Calculated properties

Compound, Space group, System, Functional, Remark, Result, measured
tetragonal tungsten(VI) oxide, P4̄2₁m, -, HSE06, -, calculated widest gap near the Fermi level 2.548 eV; calculated gap between filled and empty levels 2.548 eV, WO3 (P21/c): band gap = 2.6 eV (n-type)
orthorhombic Fr₂Ni₃S₄, Fmmm, -, PBEsol, -, lowest optical phonon at the zone centre (negative if imaginary) 45.07 cm⁻¹, -
K5AuCl4, C2/m, "Sr substituting for K (next to 6 Cl), 1 in 25", r2SCAN+D3(BJ), -, calculated widest gap near the Fermi level 3.544 eV; calculated gap between filled and empty levels 0.000 eV, -
tetragonal ordered Hf₀.₂₅Zr₀.₅Ti₀.₂₅N, I4̄m2, -, r2SCAN, -, lattice constant a 4.502 Å; lattice constant c 8.979 Å, -
FePt₂, -, "film with its surfaces parallel to the (101̄0) planes, approx. thickness 15 Å, Os instead of the outermost Fe", HSE06, -, net magnetic moment 1.30 μB per atom, -
cubic PtCu₃Al₄, Im3̄m, -, rVV10, -, density of states within about 0.4 eV of the Fermi level 0.247 states/eV per atom, -
Rb4CdZnSn2, C2/m, -, DSH, -, calculated widest gap near the Fermi level 0.861 eV; calculated gap between filled and empty levels 0.861 eV, -
tetragonal ScAsS(100) surface, P4/nmm, 9.1 Å thin film, SCAN+rVV10, doubtful: it includes the strain energy of another functional's geometry, surface energy 1.19 J/m², -
rhombohedral AgInSn(112̄0) surface, R3m, 5.0 Å thin film, PBEsol, doubtful, density of states within about 0.2 eV of the Fermi level 0.535 states/eV per atom, -
HfSiO4, I41/amd, -, r2SCAN+D3(BJ), -, calculated widest gap near the Fermi level 6.033 eV; calculated gap between filled and empty levels 6.033 eV, HfSiO4 (amorphous): band gap = 6.0 eV
trigonal InSiO₃(112̄0) surface, P3̄1m, 7.1 Å thin film, HISS, -, calculated band gap 4.42 eV, -
monoclinic ordered Si₀.₅Ge₀.₁Sn₀.₄, C2, -, r2SCAN, -, lattice constant a 5.910 Å; lattice constant b 29.73 Å; lattice constant c 4.176 Å, -
orthorhombic ordered Sn₁.₅Si₀.₅Se₃O, C222, -, PBEsol, doubtful: the cell and its end members may not have kept one structure, energy of mixing from Sn3SiO8 and Sn3SiSe8 in the C222 structure 71.22 meV/atom, -
trirutile-type nickel tantalate, -, "substitutional vanadium impurity at the tantalum site, 1 of 8 replaced", r2SCAN+rVV10, -, substitution energy 2.49 eV, -
Hf3S4Te2, C2/m, -, SG4, doubtful: it includes the strain energy of another functional's geometry, formation energy -1.29 eV per atom, -
monoclinic ordered Sr₀.₇₅Ca₀.₂₅Al₂, Cm, "substitutional zirconium impurity at the strontium site (Zr_{Sr}) (next to 12 Al, 1 Ca and 3 Sr), 1 of 9 replaced", r2SCAN, doubtful: it includes the strain energy of another functional's geometry, substitution energy 0.13 eV, -